Simulation summary

Ni (Fm-3m)
functional: rSCAN
net moment: 0.73 μB per atom
lab value: saturation moment per atom = 0.6 μB (bulk value)

Mn2FeSn(100) (Ama2), 6.4 Å film
functional: PBE
net moment: 2.18 μB per atom